Computed values

1. Al/Ni-terminated NiAl(110) with B in a subsurface interstitial position, B areal density 1.4 nm⁻², energetically preferred site between 2.15 and 4.3 Å deep: RPBE on rescaled rev-vdW-DF2 geometries (remark: the same calculation in rev-vdW-DF2 missed its lab check on pure metals; a whole plane shifted sideways, so it may depend on the slab's size) reaction energy ΔE for BH3(g) → absorbed B + 3/2 H2(g) (ΔE < 0 exothermic) 1.45 eV, energy relative to adsorbed B 1.57 eV
2. C2/m β-Ga2O3 with 8.33% Mo-for-Ga substitution (3.2×10²¹ dopants per cm³), charge-neutral periodic doping, site bonded to 6 oxygen atoms, cell fixed to the undoped r2SCAN lattice, no spin-orbit interaction: TASK on r2SCAN geometries (remark: not checked against measurements) mean energy of the minority-spin Mo d level in the conduction band (above the valence band edge) 6.50 eV, bottom of the minority-spin Mo d level in the conduction band (above the valence band edge) 6.15 eV, top of the minority-spin Mo d level in the conduction band (above the valence band edge) 6.90 eV, electron occupancy of the spin-down (minority) Mo d level in the conduction band 0.0 %, share on Mo of the minority-spin Mo d level in the conduction band 77 %
3. orthorhombic (Pca2_1) Hf0.5Zr0.5O2(001) ferroelectric capacitor with Mo(110) electrodes at zero bias, 8 cation planes thick, ordered alloy, bcc Mo strained to fit the film, abrupt single-domain model, polarization counted from cubic fluorite, with 1/6 O removed for each outermost cation at its top interface, polarized toward the top interface, at the interface that the polarization points toward: r2SCAN+rVV10 (remark: not checked against measurements; the film reconstructed here) number of contacts per unit area between film O and electrode Mo atoms 8.8 per nm², shortest O(film)–Mo(electrode) distance 2.13 angstrom, avg. contact length, film O to electrode Mo 2.18 angstrom, number of contacts per unit area between film Zr and electrode Mo atoms 13.9 per nm², shortest Zr(film)–Mo(electrode) distance 2.75 angstrom, avg. contact length, film Zr to electrode Mo 3.14 angstrom
4. isolated Pd adatom on the clean p(2×2) buckled-dimer Si(100) surface: rev-vdW-DF2 (remark: the same calculation in r2SCAN+rVV10 missed its lab check on metal adatoms) adsorption energy relative to the free atom (negative = bound) -3.888 eV
5. the gas-phase reaction ZnMe(CF3) → Zn(CF3) + Me: ωB97M(2)//PBE0-D3(BJ) (remark: the same calculation in ωB97M-V missed its lab check) bond strength as the dissociation enthalpy at T = 298 K 319.1 kJ/mol
6. reaction SiI* + H* → HI* + Si* on Si-terminated tetragonal MoSi2(112) precovered with 7.3 Si per nm², surface cell area 1.24 nm²: harmonic transition-state theory on RPBE//rev-vdW-DF2 (remark: an adsorbed state may be short-lived; the surface itself rearranges; the layer rearranges into a lower form than its reference; the search may have missed a lower arrangement of the layer; only an estimate, as no saddle converged) base-10 logarithm of the per-site reverse rate constant in s⁻¹ at 300 °C and unit coverages -0.5
7. gaseous GeHMeCl2, name: dichloro(methyl)germane: ωB97X-D3(BJ) minimum Cl-Ge-H angle 107 °, largest ∠Cl–Ge–H 108 °
8. substitutional Re on the W site with an adjacent H adatom in freestanding single-layer 2H-WSe2: rev-vdW-DF2 preferred charge state when the Fermi level lies at the middle of the band gap 0.00 e